DFT results

[optB88-vdW//r²SCAN+rVV10] OH-terminated amorphous SiO2 (4.1 OH nm⁻²), reaction O-[C3H9Si]* + AlHMe2 → O-AlHMe* + [C3H9Si]Me (AlHMe2 = hydridodimethylaluminium) at a full inhibitor layer of (dimethylamino)trimethylsilane (bound by SiMe3(NMe2) + H* → SiC3H9* + C2H7N; 2.8 per nm²), less one molecule per cell,, cell footprint 1.45 nm² (remark: not checked against measurements; one patch of a glass that a learned potential made; the slab has a lower form): saddle-point energy relative to the isolated reactants = 0.66 eV, E_a from the adsorbed state = 1.66 eV, reaction energy with the products still adsorbed, referenced to the separated reactants = -0.43 eV, reaction energy from the separated reactants to the separated products = -0.44 eV
[transition-state theory on HSE06-D3(BJ)//r²SCAN+rVV10] aminated m-HfO2(001) with 3.8 bridging NH2/nm² and 3.8 bridging OH/nm², reaction O-H* + HfCl4 → O-HfCl3* + HCl at a full inhibitor layer of aniline (bound by aniline + NH2* → C6H6N* + NH3; 3.8 per nm²), cell footprint 1.06 nm², gas pressure set to 10 Pa (remark: not checked against measurements; from a constrained structure, not a true saddle; the slab has a lower form; the true top may be higher; with estimated vibrations): log10 k_fwd (k_fwd in s⁻¹, adsorbed reactant) at 250 °C = -8.9
[r²SCAN+rVV10] Cu (111), bare, reaction CoCp(CO)2 → Co(C5H5)(CO)* + CO* (CoCp(CO)2 = dicarbonyl(cyclopentadienyl)cobalt), cell footprint 0.88 nm² (remark: this method missed its lab check on barriers; a structure isn't fully relaxed): E_a from the adsorbed state = 0.26 eV, saddle-point energy relative to the isolated reactants = -1.07 eV
[optB88-vdW//r²SCAN+rVV10] clean (100) surface of TiN, reaction [C4H10O3Si]H* + RuO4 → [C4H10O3Si]ORuO2(OH)* at a full inhibitor layer of butyltrihydroxysilane (bound by Si(nBu)(OH)3 → SiC4H11O3* + ½ H2; 5.6 per nm²), cell footprint 1.78 nm² (remark: not checked against measurements): saddle-point energy relative to the isolated reactants = 0.60 eV, E_a from the adsorbed state = 1.23 eV, reaction energy with the products still adsorbed, referenced to the separated reactants = -1.37 eV
[transition-state theory on optB88-vdW//r²SCAN+rVV10] W (110), bare, Mo(C6H6)2 adsorbed on a full inhibitor layer of aniline (bound by aniline → C6H6N* + ½ H2; 2.7 per nm²), less one molecule per cell,, cell footprint 1.48 nm², gas pressure set to 10 Pa (remark: not checked against measurements; a structure isn't fully relaxed; with estimated vibrations): log10 of the equilibrium fractional coverage by the intact molecule at 250 °C, ignoring reactions = -2.9